hexagonal gallium nitride, vacancy–hydrogen defect pair (V_N–H_i), net magnetization 1 μB (q = +1), 0 μB (q = 0) / HSE06 (remark: one charge is never the lowest (negative U); such energies were too low in their lab check) / vertical emission energy for radiative capture of an electron by the defect in charge state +1: 0.07 eV / vertical defect-to-conduction-band transition energy, initial charge 0: 2.20 eV / classical (Franck-Condon) emission energy for radiative hole capture at charge 0: 1.01 eV / vertical photoionization energy for hole emission from charge state +1: 3.15 eV
the aqueous cleavage of the Si-O bond of SiF3-OGe(OH)3 (a cluster model of SiGe's oxide) by F⁻, 3 further explicit waters, etchant at 1 mol/L, associative path / r²SCAN-D4/SMD//B3LYP-D4 (remark: this method missed its lab check; no saddle was found, so a constrained structure stands in for it; in ωB97M-V/SMD it lies below a neighboring minimum, so is no barrier from that side) / Gibbs free energy of the first transition state (Si-F bond formation) relative to the separated reactants at 25 °C: 1.8 kJ/mol